DFT results

Crystal	Case	Functional	Remark	Reaction energy ΔE_r of the bare film with HF, releasing H2O, per pair of charges placed on the faces (negative if exothermic) [eV]	Change in ionization potential relative to the bare film (from the bulk VBM, averaged over both surfaces) [eV]
free-standing (111) slab of polar orthorhombic (Pca21) ZrO2 with 10 cation layers	polar axis c, with 1 × (F⁻ added on the positive face and O replaced by F on the negative face) per 46 Å² cell	one-shot HSE06 on r²SCAN+rVV10 orbitals and geometries	not checked against measurements; the bare film is only metastable	-3.635	-0.15